Computed values

Crystal  Space group  Case  Method  Remark  Result
Zn$_2$SiO$_4$ phase II  -  point defect Bi$_{Zn}$, substitution level 1/8  HSE  doubtful: it includes the strain energy of another functional's geometry  substitution energy E$_{sub}$ 4.18 eV
hexagonal MnCoGe  P63/mmc  Ir substituting for Co, 1 in 12  GGA-PBEsol  -  density of states within about 0.4 eV of the Fermi energy 0.775 states/eV per atom; spin polarization near E$_F$ -11.62 %; net spin magnetisation per cell 34.71 μ_B; max. atomic spin moment m$_s$ 2.586 μ_B
Heusler AlCu$_2$Ti  -  point defect Hf$_{Ti}$, substitution level 1/8  GGA-PBEsol  -  density of states within about 0.4 eV of the Fermi energy 0.448 states/eV per atom
chalcopyrite AgInS2  I-42d  Ta substituting for In, 1 in 8  r²SCAN  doubtful: the moment doesn't fit the electron count, so bands are partly filled on this k-mesh  net spin magnetisation per cell 1.778 μ_B; max. atomic spin moment m$_s$ 0.849 μ_B